DFT results

| compound | symmetry | system | method | remark | result |
|---|---|---|---|---|---|
| Bi2 Cd2 Cs1 Rb1 | P4mm, no. 99 | on the lattice of CsRbMg2Bi2 | PET-MAD-S 1.6 (machine-learned potential) | - | elastic constant C<sub>44</sub> 7.61 GPa; Poisson's ratio (Hill) 0.256; longitudinal wave speed c<sub>L</sub> in a polycrystal 2.183 km/s; transverse wave speed c<sub>T</sub> in a polycrystalline solid 1.251 km/s; Debye temperature Θ<sub>D</sub> from the average sound velocity 123.9 K |
| Ca2 Cu4 Ge3 Sc1 | P-4m2, no. 115 | - | MACE-MPA-0 (machine-learned potential) | - | elastic constant C<sub>44</sub> 30.29 GPa; Poisson's ratio (Hill) 0.296; longitudinal wave speed c<sub>L</sub> in a polycrystal 4.573 km/s; transverse wave speed c<sub>T</sub> in a polycrystalline solid 2.459 km/s; Debye temperature Θ<sub>D</sub> from the average sound velocity 308.8 K |
| PuCo2 | Fd-3m | - | PBEsol | doubtful | elastic constant C<sub>44</sub> 57.25 GPa; maximum site-projected spin moment 4.477 μB; Poisson's ratio (Hill) 0.340; longitudinal wave speed c<sub>L</sub> in a polycrystal 3.660 km/s; transverse wave speed c<sub>T</sub> in a polycrystalline solid 1.803 km/s; Debye temperature Θ<sub>D</sub> from the average sound velocity 251.3 K |
| Mn5 Mo1 Si2 | P-4m2, no. 115 | - | PET-OMat-S (machine-learned potential) | - | elastic constant C<sub>44</sub> 114.8 GPa; Poisson's ratio (Hill) 0.271; longitudinal wave speed c<sub>L</sub> in a polycrystal 6.902 km/s; transverse wave speed c<sub>T</sub> in a polycrystalline solid 3.870 km/s; Debye temperature Θ<sub>D</sub> from the average sound velocity 565.3 K |
| SrAl2P2 | P63/mmc | - | PBEsol | - | elastic constant C<sub>44</sub> 41.26 GPa; Poisson's ratio (Hill) 0.232; longitudinal wave speed c<sub>L</sub> in a polycrystal 6.479 km/s; transverse wave speed c<sub>T</sub> in a polycrystalline solid 3.828 km/s; Debye temperature Θ<sub>D</sub> from the average sound velocity 448.0 K |
| Al2 Cs1 K1 Pb2 | P4mm, no. 99 | - | PET-MAD-S 1.6 (machine-learned potential) | - | elastic constant C<sub>44</sub> 1.65 GPa; Poisson's ratio (Hill) 0.244 |
| Al3 Co6 Mo1 Ti2 | P4/mmm, no. 123 | - | MACE-MPA-0 (machine-learned potential) | - | elastic constant C<sub>44</sub> 108.7 GPa; Poisson's ratio (Hill) 0.316; longitudinal wave speed c<sub>L</sub> in a polycrystal 6.425 km/s; transverse wave speed c<sub>T</sub> in a polycrystalline solid 3.333 km/s; Debye temperature Θ<sub>D</sub> from the average sound velocity 479.7 K |
| Lu2Co2O3Se2 | I4/mmm | - | PET-OMat-S (machine-learned potential) | not the ground state | elastic constant C<sub>44</sub> 15.22 GPa; Poisson's ratio (Hill) 0.348; longitudinal wave speed c<sub>L</sub> in a polycrystal 4.039 km/s; transverse wave speed c<sub>T</sub> in a polycrystalline solid 1.949 km/s; Debye temperature Θ<sub>D</sub> from the average sound velocity 260.6 K |